Simulation summary

rev-vdW-DF2 predicts that CHCCHCCH(ads) on Ru(0001) has a q_ads (Bader) of -1.06 e, a Δφ on adsorption at 1.02 nm² per adsorbate of -0.74 eV and a maximum harmonic vibrational wavenumber of the adsorbate of 3044 cm⁻¹.